Task: estimate the HSE06 + a hydrogenic model with r2SCAN's band mass result for Sn at the Ga position in gallium(III) nitride (GaN) (remark: the host's gap may be too narrow; this method missed its lab check).
Answer: (+/0) thermodynamic transition level above the valence band edge 3.19 eV and donor ionization energy (+/0) 0.03 eV

Q: What does rev-vdW-DF2 give for H_ad–W_Mo complex, free-standing 2H-phase MoS2 single layer (remark: such values missed their lab check)?
A: The (+/0) thermodynamic transition level above the valence band edge is 0.95 eV, the donor ionization energy (+/0) is 0.78 eV, the vacuum-referenced (+1/0) charge transition level is -5.21 eV, the acceptor ionization energy (0/-) is 1.65 eV, the (0/-) thermodynamic transition level below the conduction band edge is 0.08 eV and the vacuum-referenced (0/-1) charge transition level is -4.51 eV.

Task: estimate the G0W0 from r2SCAN + r2SCAN+rVV10 relaxation energies result for vanadium at the Ge position in cristobalite-like germanium diselenide (I-42d) (remark: less sure for a partly filled d or f shell; not converged with the cell's size; not checked against measurements).
Answer: (+/0) thermodynamic transition level above the valence band edge 0.66 eV

Task: estimate the DFT-HSE06 result for an interstitial F atom in 4H-silicon carbide (remark: a lower state may be missing; the host's gap may be too narrow; this method missed its lab check).
Answer: (+/-) thermodynamic transition level above the valence band edge 0.95 eV and (+/-) thermodynamic transition level below the conduction band edge 2.19 eV

Q: What does DFT-HSE06 give for Pd at the Zr position in tetragonal zirconium dioxide (remark: less sure for a partly filled d or f shell; the host's gap may be too narrow)?
A: The (2+/0) thermodynamic transition level above the valence band edge is 1.80 eV, the (2+/0) thermodynamic transition level below the conduction band edge is 3.93 eV, the (0/2-) thermodynamic transition level above the valence band edge is 2.51 eV, the (0/2-) thermodynamic transition level below the conduction band edge is 3.23 eV, the (2-/3-) thermodynamic transition level above the valence band edge is 3.86 eV and the (2-/3-) thermodynamic transition level below the conduction band edge is 1.87 eV.

Q: What does DFT-HSE06 give for a vacancy of Si in Si2N2O (Cmc21) (net spin 0 μB at charge 0 and 1 μB at charge -1, in a metastable form at charge -1) (remark: one charge is never the lowest (negative U))?
A: The acceptor ionization energy (0/-) is 3.20 eV and the (0/-) thermodynamic transition level below the conduction band edge is 3.39 eV.

Q: What does r2SCAN with HSE06 band edges give for Zn at the B position in cubic boron arsenide (remark: this method missed its lab check)?
A: The acceptor ionization energy (0/-) is 0.26 eV and the (0/-) thermodynamic transition level below the conduction band edge is 1.57 eV.

Task: estimate the DFT-HSE06 result for a pair made of Li at the Zn position and a Zn monovacancy in zinc(II) oxide (ZnO) (ground-state configuration in each charge state) (remark: not checked against measurements).
Answer: (-/2-) thermodynamic transition level above the valence band edge 1.11 eV, rate of change with pressure of ET − EV for the (-1/-2) level -6 meV/GPa and pressure derivative of the (-1/-2) level depth below the conduction-band minimum 22 meV/GPa

Q: What does DD-RSH-CAM give for As at the O position in ζ-niobium(V) oxide (Wyckoff position 8f, coordinated by 2 Nb at 1.94 Å on average) (remark: a lower state may be missing; an unsure finite-size correction; this method missed its lab check)?
A: The (5+/3+) thermodynamic transition level above the valence band edge is 3.81 eV and the (5+/3+) thermodynamic transition level below the conduction band edge is 1.16 eV.

Task: estimate the DD-RSH-CAM result for Nb at the Ti position in rutile titania (P4_2/mnm) (remark: less sure for a partly filled d or f shell; this method missed its lab check).
Answer: (+/0) thermodynamic transition level above the valence band edge 3.35 eV and donor ionization energy (+/0) 0.72 eV
In experiments on TiO2 (phase not stated), the defect level below the conduction band is 0.2 eV (for Nb, donor, impurity ionisation energy).

Task: estimate the HSE06 (relaxed in HSE06) result for interstitial O in amorphous Ga-Zn oxide (Ga:Zn = 2:1) (at a site where it rests at charge 0 as a peroxide ion, with O bonded to Ga at 1.86 Å, Ga at 1.92 Å, and O bonded to Ga at 2.04 Å, Zn at 2.11 Å) (remark: a learned potential made the glass; not checked against measurements, and a related check on crystals missed; one site in one model).
Answer: (0/2-) thermodynamic transition level above the valence band edge 0.98 eV

Q: What does DFT-HSE06 give for As at the Nb position in trigonal LN (remark: the host's gap is unsure)?
A: The (0/2-) thermodynamic transition level above the valence band edge is 3.60 eV and the (0/2-) thermodynamic transition level below the conduction band edge is 1.63 eV.

Q: What does DFT-HSE06 give for Sn at the Al position in α-aluminium fluoride (remark: the host's gap may be too narrow; this method missed its lab check)?
A: The (+/0) thermodynamic transition level above the valence band edge is 6.51 eV, the donor ionization energy (+/0) is 4.03 eV, the acceptor ionization energy (0/-) is 6.76 eV and the (0/-) thermodynamic transition level below the conduction band edge is 3.78 eV.

Q: What does r2SCAN+rVV10 give for a vacancy on an inner site of S in free-standing monolayer TiS3 (remark: a shallow level, mostly set by the cell's size; depends on the cell's size; the same atoms are lower as another defect; such values missed their lab check)?
A: The (+/0) thermodynamic transition level above the valence band edge is 0.26 eV, the donor ionization energy (+/0) is 0.26 eV and the vacuum-referenced (+1/0) charge transition level is -5.33 eV.

Q: What does G0W0 from r2SCAN + r2SCAN relaxation energies give for S at the F position in sellaite (magnesium fluoride) (remark: an unsure finite-size correction; the host's gap may be too narrow; not converged with the cell's size; not checked against measurements)?
A: The (3+/2+) thermodynamic transition level above the valence band edge is 4.17 eV.

Q: What does DFT-HSE06 give for Re at the Si position in α-quartz silicon dioxide (P3_221) (spin state with total moment 1 μB for defect charge 0 and 2 μB for defect charge -1, metastable form of the defect at charge -1)?
A: The acceptor ionization energy (0/-) is 5.84 eV and the (0/-) thermodynamic transition level below the conduction band edge is 1.98 eV.

Q: What does HISS give for Sn on Hf's site in monoclinic HfO2 (P21/c) (net spin 0 μB at charge 0 and 1 μB at charge -1) (remark: one charge is never the lowest (negative U); this method missed its lab check)?
A: The acceptor ionization energy (0/-) is 5.56 eV and the (0/-) thermodynamic transition level below the conduction band edge is 1.01 eV.

Task: estimate the DFT-HSE06 result for W on Zr's site in HfZrO4 (P21) (an ordered alloy) (remark: spin-orbit coupling matters here, and is left out; less sure for a partly filled d or f shell; the host's gap may be too narrow).
Answer: (2+/+) thermodynamic transition level above the valence band edge 3.06 eV, (2+/+) thermodynamic transition level below the conduction band edge 2.69 eV, (+/0) thermodynamic transition level above the valence band edge 3.44 eV, donor ionization energy (+/0) 2.31 eV, acceptor ionization energy (0/-) 4.74 eV and (0/-) thermodynamic transition level below the conduction band edge 1.00 eV

Task: estimate the DFT-r2SCAN result for an interstitial O atom in β-silicon nitride (spin state with total moment 0 μB for defect charge 0 and 1 μB for defect charge -1) (remark: one charge is never the lowest (negative U); this method missed its lab check).
Answer: acceptor ionization energy (0/-) 1.71 eV and (0/-) thermodynamic transition level below the conduction band edge 3.28 eV

Q: What does DFT-HSE06 give for Mn at the In position in bixbyite indium(III) oxide (Wyckoff position 24d, coordinated by 6 O at an average distance of 2.19 Å) (remark: less sure for a partly filled d or f shell; a charge may not be stable; the carriers may be the host's own; the host's gap may be too narrow; this method missed its lab check)?
A: The (2+/+) thermodynamic transition level above the valence band edge is 0.11 eV and the (2+/+) thermodynamic transition level below the conduction band edge is 2.49 eV.

Q: What does HISS give for substitutional Hg in carbon (C) (Fd-3m) (spin state with total moment 3 μB for defect charge +1 and 2 μB for defect charge 0) (remark: the spin is unsure; this method missed its lab check)?
A: The (+/0) thermodynamic transition level above the valence band edge is 2.04 eV and the donor ionization energy (+/0) is 3.98 eV.

Task: estimate the DD-r2SCAN result for a pair made of B at the Mg position and an O monovacancy in magnesia (MgO) (ground-state configuration in each charge state) (remark: not checked against measurements).
Answer: (3+/2+) thermodynamic transition level above the valence band edge 3.76 eV, rate of change with pressure of ET − EV for the (+3/+2) level -26 meV/GPa and pressure derivative of the (+3/+2) level depth below the conduction-band minimum 91 meV/GPa

Task: estimate the dielectric-dependent range-separated hybrid r2SCAN result for an extra Ti atom on the S side of free-standing Janus monolayer MoSSe in the 2H phase (remark: such values missed their lab check).
Answer: (2+/+) thermodynamic transition level above the valence band edge 0.74 eV, (2+/+) thermodynamic transition level below the conduction band edge 1.85 eV, vacuum-referenced (+2/+1) charge transition level -5.59 eV, (+/0) thermodynamic transition level above the valence band edge 1.25 eV, donor ionization energy (+/0) 1.35 eV and vacuum-referenced (+1/0) charge transition level -5.09 eV

Task: estimate the DFT-r2SCAN result for interstitial Ru in amorphous ZrO2 (averaged over the lowest-energy site in each cell) (remark: not checked against measurements; a learned potential made the glass).
Answer: (4+/3+) thermodynamic transition level above the valence band edge 1.36 eV, (3+/2+) thermodynamic transition level above the valence band edge 1.86 eV, (2+/+) thermodynamic transition level above the valence band edge 2.63 eV, (+/0) thermodynamic transition level above the valence band edge 2.84 eV and acceptor ionization energy (0/-) 3.54 eV